DFT results

According to r2SCAN+U, MnF₃ (manganese fluoride) [P4/m, #83] has an average Mn Bader charge of 2.10 e and an average F Bader charge of -0.70 e.
At the r2SCAN+U level, Tl2CoNp3O12 [P-1] shows an average Tl Bader charge of 0.84 e, an average Co Bader charge of 1.79 e, an average Np Bader charge of 2.90 e and an average O Bader charge of -1.02 e.
According to r2SCAN, the Mo-Ir-Zn compound MoIrZn [P4mm, #99] has an average Mo Bader charge of 0.75 e, an average Ir Bader charge of -0.83 e and an average Zn Bader charge of 0.08 e.
According to r2SCAN, YFeGe2 [P21/m] has an average Y Bader charge of 1.69 e, an average Fe Bader charge of -0.21 e and an average Ge Bader charge of -0.74 e.
At the r2SCAN level, the Rh-Au-In compound Rh₅AuIn₄ [P4/mmm, #123] shows an average Rh Bader charge of -0.52 e, an average Au Bader charge of -0.26 e and an average In Bader charge of 0.71 e.
At the r2SCAN level, Zr₃Pt₄Si₄ (zirconium platinum silicide) [Immm, #71] shows an average Zr Bader charge of 1.65 e, an average Pt Bader charge of -1.47 e and an average Si Bader charge of 0.23 e.
At the r2SCAN level, Ba4Ag3Al [Pmm2] shows an average Ba Bader charge of 1.08 e, an average Ag Bader charge of -1.18 e and an average Al Bader charge of -0.77 e.
According to r2SCAN+rVV10, Zr₄PTe₅ [C2/m, #12] has an average Zr Bader charge of 1.67 e, an average P Bader charge of -2.03 e and an average Te Bader charge of -0.93 e.
According to r2SCAN, the Sc-Ru-Ir compound Sc₆RuIr₅ [Cmmm, #65] has an average Sc Bader charge of 1.61 e, an average Ru Bader charge of -1.22 e and an average Ir Bader charge of -1.68 e.
At the r2SCAN level, CaPd4Al8 [I4/mmm] shows an average Ca Bader charge of 1.34 e, an average Pd Bader charge of -2.36 e and an average Al Bader charge of 1.01 e.
According to r2SCAN, Ra₃Ir(CN)₃ [P6₃/m, #176] has an average Ra Bader charge of 1.50 e, an average Ir Bader charge of -0.41 e, an average C Bader charge of 0.31 e and an average N Bader charge of -1.67 e.
According to r2SCAN, SrCu2Al2 [I4/mmm] has an average Sr Bader charge of 1.35 e, an average Cu Bader charge of -1.66 e and an average Al Bader charge of 0.98 e.
At the r2SCAN level, Ta₃Nb₃B₄ (tantalum niobium boride) [Amm2, #38] shows an average Ta Bader charge of 1.07 e, an average Nb Bader charge of 0.73 e and an average B Bader charge of -1.35 e.
According to r2SCAN, PdTe [Fm-3m] has an average Pd Bader charge of -0.10 e and an average Te Bader charge of 0.10 e.
According to r2SCAN, CsV5Se8 [C2/m] has an average Cs Bader charge of 0.80 e, an average V Bader charge of 1.38 e and an average Se Bader charge of -0.96 e.
According to r2SCAN+rVV10, Rb2Ag3Cl5 [C2/m] has an average Rb Bader charge of 0.86 e, an average Ag Bader charge of 0.55 e and an average Cl Bader charge of -0.68 e.
According to r2SCAN, Lu3Au3Sb4 [I-43d] has an average Lu Bader charge of 1.77 e, an average Au Bader charge of -1.25 e and an average Sb Bader charge of -0.39 e.
According to r2SCAN, Sc5PdPt4 [P4/mmm] has an average Sc Bader charge of 1.67 e, an average Pd Bader charge of -1.49 e and an average Pt Bader charge of -1.71 e.
According to r2SCAN, MgIr2Zn3Si2 [P3m1] has an average Mg Bader charge of 1.62 e, an average Ir Bader charge of -2.43 e, an average Zn Bader charge of 0.36 e and an average Si Bader charge of 1.08 e.
According to r2SCAN+rVV10, RbTl3Br4 [Cmmm] has an average Rb Bader charge of 0.83 e, an average Tl Bader charge of 0.67 e and an average Br Bader charge of -0.71 e.
At the r2SCAN+rVV10 level, Cd₃Ga₂Cl₈ (cadmium gallium chloride) [C2/m, #12] shows an average Cd Bader charge of 1.22 e, an average Ga Bader charge of 0.76 e and an average Cl Bader charge of -0.65 e.
According to r2SCAN, Y₆SbS₅ [C2/m, #12] has an average Y Bader charge of 1.73 e, an average Sb Bader charge of -1.83 e and an average S Bader charge of -1.71 e.
According to r2SCAN+rVV10, Sr2CdAsP [Cmc21] has an average Sr Bader charge of 1.42 e, an average Cd Bader charge of 0.31 e, an average As Bader charge of -1.59 e and an average P Bader charge of -1.55 e.
According to r2SCAN, the Mg-Rh-Ag compound MgRhAg [P3m1, #156] has an average Mg Bader charge of 1.58 e, an average Rh Bader charge of -1.16 e and an average Ag Bader charge of -0.42 e.